According to PBEsol, As substituting for In in L12 Pt3In (Pm-3m) (1 in 8) has a density of states within about 0.4 eV of the Fermi level of 0.621 states/eV per atom.

At the HSE06+D3 level, a sheet of CdSbO2F (P21/m) (2 layers) shows a mean distance to the nearest neighbour of 2.059 Å, a height between the outermost atoms of 9.969 Å and a mean spacing of the layers of 5.175 Å.

According to LDA, orthorhombic AuNbPt (001) (Cmcm) (thickness t = 4.6 Å) has a work function of 5.18 eV.

According to PBEsol, tetragonal GeSiZr$_{4}$ (101) (P4/mcc) (thickness t = 6.2 Å) has a density of states within about 0.2 eV of the Fermi level of 1.037 states/eV per atom.